Computed values

rock-salt HoAs(100)/orthorhombic InI(111) interface by r2SCAN+rVV10 with HSE06 band edges (remark: this method failed a lab check: a barrier's change between two metals on one substrate; 4f levels left out) → electron barrier 0.81 eV, hole barrier 0.61 eV
interface between Cr and Si(110) by r2SCAN with HSE06 band edges → electron barrier 0.46 eV, hole barrier 0.66 eV [lab value: Cr on Si: Schottky barrier for electrons = 0.61 eV (300 K), Schottky barrier for holes = 0.5 eV (p-type)]
amorphous AlTaO4/Ge7Sn interface by r2SCAN with hybrid band edges (remark: a learned potential made the glass; this method failed its lab check) → electron barrier 2.465 eV, hole barrier 3.878 eV
interface between MoP and ZnO(10-10) by r2SCAN with HSE06 band edges (remark: this method failed its lab check) → electron barrier -0.15 eV, hole barrier 2.65 eV
interface between Fe3Pt and GaN(000-1) by r2SCAN with HSE06 band edges (remark: this method failed its lab check) → electron barrier 1.61 eV, hole barrier 1.55 eV
amorphous Ti0.7B0.3O1.59N0.18 on GaN by r2SCAN with hybrid band edges (remark: a learned potential made the glass; this method failed a lab check: barrier for electrons) → electron barrier 0.828 eV
Ti(0001)–Sc2Si2O7(110) interface by r2SCAN+rVV10 with HSE06 band edges → electron barrier 1.27 eV
P63/mmc PtSb(10-10) on I-4 Hg2GeSe4(210) by r2SCAN+rVV10 with HSE06 band edges (remark: this method failed a lab check: a barrier's change between two metals on one substrate) → electron barrier 0.29 eV, hole barrier 0.83 eV